DFT results

C9H7FO (P-1) by r2SCAN+rVV10 → effective mass of electrons 4.00 m_0
Ca$_3$MgTe$_4$ (calcium magnesium telluride) (P4/mmm, no. 123) by r2SCAN+rVV10 → effective mass of electrons 0.41 m_0
Fr$_2$KCrF$_6$ (francium potassium chromium fluoride) (Fm-3m, no. 225) by r2SCAN+U → effective mass of electrons 5.00 m_0
CsBiGeCl$_6$ (P312, no. 149) by r2SCAN+rVV10 → effective mass of electrons 1.00 m_0
CaSc$_2$MoO$_6$ (calcium scandium molybdenum oxide) (P1, no. 1) by r2SCAN+U → effective mass of electrons 5.70 m_0
Li$_4$HgSb$_2$ (lithium mercury antimonide) (R-3m, no. 166) by r2SCAN+rVV10 → effective mass of electrons 0.42 m_0
Cd5Te4S (R3m) by r2SCAN+rVV10 → effective mass of electrons 0.13 m_0
NaIn$_2$SbO$_6$ (R3, no. 146) by r2SCAN → effective mass of electrons 0.27 m_0